First-principles data

Within r²SCAN, the point defect Rh<sub>Al</sub> in rhombohedral LaAlO<sub>3</sub> (R-3c, #167) (remark: this charge state isn't settled) is found to have a nearest-neighbour Rh–O distance, charge state -1 of 2.02 angstrom and a rhodium displacement from the lattice site in the -1 charge state of 0.00 angstrom.
Within DD-RSH-CAM, the point defect Rh<sub>W</sub> in WO<sub>3</sub> (P2<sub>1</sub>/c, #14) (remark: this charge state isn't settled) is found to have a nearest-neighbour Rh–O distance, charge state +3 of 1.77 angstrom and a rhodium displacement from the lattice site in the +3 charge state of 0.18 angstrom.